Calculated properties

formula; system; functional; remark; ¹⁷O isotropic hyperfine coupling constant [MHz]; smallest-magnitude ¹⁷O A-tensor principal component [MHz]; intermediate-magnitude ¹⁷O A-tensor principal component [MHz]; principal ¹⁷O HFCC (largest in magnitude) [MHz]
amorphous InGaZnO4 quenched at 3 K/ps; "O atom (neighbours In at 2.29 Å (which has 6 O), Zn at 2.29 Å (4 O), In at 2.29 Å (5 O), In at 2.32 Å (5 O), In at 2.34 Å (6 O); 2.82 Å from the defect) at an O vacancy (charge +1; the missing O was bonded to 2 In and 1 Ga; nearest metals In at 2.0 Å, Ga at 2.0 Å, In at 2.1 Å, Ga at 3.3 Å and Zn at 3.5 Å)"; r2SCAN; "not checked against measurements; a learned potential made the glass; it may ionize in a larger cell; this form is never the stable one in HSE06"; -96.0; -80.0; -81.0; -126